Simulation summary

| compound | space group | case | functional | remark | result | experiment |
|---|---|---|---|---|---|---|
| Ge2Si2TaTi | C2 | (100) slab, film thickness 6.5 Å | DFT-PBEsol | - | average DOS within approximately ±0.2 eV of the Fermi level 0.571 states/eV per atom | - |
| FeCo2Pt | C2/m | (010) surface, 7.7 Å film | DFT (LDA) | - | average DOS within approximately ±0.2 eV of the Fermi level 1.157 states/eV per atom; electron spin polarization in an energy window around EF -55.77 %; maximum site-projected spin moment 2.853 Bohr magnetons | - |
| FeNiB (iron nickel boride) | Fmmm | (110) slab, film thickness 3.6 Å | DFT-PBEsol | - | mean nearest-neighbor separation 1.963 Å; separation of the film's two opposite outermost atomic planes 2.538 Å; minimum interatomic distance 1.824 Å | - |
| beta-zirconium monosilicide | Cmcm | (001) slab, film thickness 5.7 Å | DFT-PBE | - | mean nearest-neighbor separation 2.562 Å; separation of the film's two opposite outermost atomic planes 3.950 Å; minimum interatomic distance 2.426 Å | - |
| tin difluoride | Fm-3m | (111) slab, film thickness 10.0 Å | DFT-PBEsol | - | electron affinity (EA) 2.70 eV | - |
| ZnGeN2 | R-3m | (10-10) surface, 5.1 Å film | DFT-PBEsol | - | work function φ 5.36 eV | - |
| Heusler AlRu2Ta | - | (110) slab, film thickness 8.7 Å | DFT-PBEsol | - | mean nearest-neighbor separation 2.573 Å; separation of the film's two opposite outermost atomic planes 6.723 Å; minimum interatomic distance 2.532 Å | - |
| AlGe2SbTe5 | P3m1 | neutral Al antisite on the Te site (Al_{Te}) (next to 3 Al and 3 Ge), 36-atom supercell | rev-vdW-DF2 | - | mean outward NN displacement Δr around the defect -0.129 Å; max. displacement of host atoms 0.215 Å | - |
| MoSSe | P3m1 | 2D slab, thickness of 2 layers | r2SCAN+D3(BJ) | - | ionization potential 5.99 eV | - |
| GaAl | Aem2 | - | r2SCAN+D3(BJ) | doubtful: it includes the strain energy of another functional's geometry | formation energy 0.10 eV/atom | - |
| W4CrMoN6 (tungsten chromium molybdenum nitride) | P1 | - | DFT (r2SCAN) | doubtful: it includes the strain energy of another functional's geometry | W2MoN3–W2CrN3 mixing energy (Cm endmembers as reference) -7.212 meV atom⁻¹ | - |
| Pt3NiSi4 | Pm | Al substituting for Si (next to 2 Ni and 4 Pt), 1 in 16 | DFT (r2SCAN) | - | average DOS within approximately ±0.4 eV of the Fermi level 0.253 states/eV per atom | - |
| ordered Ge0.5Sn0.5HfO4 | P-4m2 | - | DFT-PBEsol | - | volumetric mass density 3.447 g/cm^3; mean nearest-neighbor separation 1.843 Å; unit cell dimension a 6.115 Å; unit cell dimension c 8.714 Å; average distance from Hf to its 4 nearest neighbors 1.921 Å; average distance from Sn to its 4 nearest neighbors 1.925 Å | - |
| titanium monosilicide | Fm-3m | - | SevenNet-0 (machine-learned potential) | - | formation energy -0.48 eV/atom | TiSi (Pnma): formation enthalpy = -39.2 kcal/mol (298 K) |
| disilicon carbide | Pm | - | MS2 | doubtful: it includes the strain energy of another functional's geometry | formation energy 0.54 eV/atom | - |
| Hf3ZrTi2N6 (hafnium zirconium titanium nitride) | C2/m | - | DFT-PBEsol | - | formation energy -1.94 eV/atom | - |
| ordered Ge0.75Si0.25 | P3m1 | - | r2SCAN0 | - | calculated largest energy gap near the Fermi level 1.547 eV; calculated gap between the highest occupied and lowest unoccupied levels 1.547 eV | - |
| chalcopyrite copper aluminium disulphide | - | (110) slab, film thickness 5.6 Å | DFT-PBEsol | - | ionization potential 5.71 eV | - |
| ordered InSe0.5S0.5 | P63mc | 2D slab, thickness of 3 layers | DFT (LDA) | doubtful | ionization potential 6.13 eV | - |
| Cu2Sb-type manganese aluminum germanide | - | - | PW91 | - | net magnetization 0.58 μ_B/atom | saturation moment per atom = 0.567 μB (Cu2Sb type, spontaneous moment) |
| Ru2Pt | Immm | (001) surface, 12.4 Å film | DFT-PBE | - | calculated E_gap 0.00 eV | - |
| CsTlTiF6 (cesium thallium titanium fluoride) | P3m1 | - | DFT-PBEsol | - | bulk modulus 11 GPa | - |
| BeCTeTi | R3m | neutral C vacancy (V_{C}), 28-atom supercell | DFT-PBEsol | - | mean outward NN displacement Δr around the defect 0.722 Å; max. displacement of host atoms 0.952 Å | - |
| NaLaZr2O6 (sodium lanthanum zirconium oxide) | Imm2 | - | DFT-PBEsol | - | unit cell dimension a 5.782 Å; b lattice parameter 8.056 Å; unit cell dimension c 5.729 Å; volumetric mass density 5.480 g/cm^3; mean nearest-neighbor separation 2.139 Å; average distance from Zr to its 6 nearest neighbors 2.090 Å | - |